Computed values

formula & system & theory & remark & absolute IR intensity A per cell (E-field perpendicular to the surface) [km/mol] \\
\hline
low-cristobalite SiO2(101) (single-silanol coverage: 4.9 nm⁻²) & band of the C-C stretch of CH bonded to two C and Hf (mixed with the bend of CH bonded to two C and Hf; C-C stretch of CH3 bonded to C; the higher in wavenumber of 2 such; one mode per cell) at the reacting site after the step O-H* + Hf(MeCp)2Me(OMe) → O-Hf(MeCp)Me(OMe)* + MeCpH, 1.6 nm² supercell & rev-vdW-DF2 & not checked against measurements; the product may have lower forms & 2.3 \\